DFT results

| Crystal | Space group | Case | Functional | Volume [Å³/atom] |
|---|---|---|---|---|
| Si7Ge3Sn4 | R3m | at 4.5 GPa | MACE-MPA-0 (machine-learned potential) | 23.4 |
| ordered Sn0.5Si0.5O2 | Cmmm, No. 65 | under biaxial strain of -0.75% in the (001) plane | PET-OMat-S (machine-learned potential) | 10.1 |